First-principles data

BeHg3S4 [I-42m, No. 121] by rVV10 => bulk modulus 61 GPa
SrMg2As2 [I4/mmm] by DFT-PBEsol => bulk modulus 45 GPa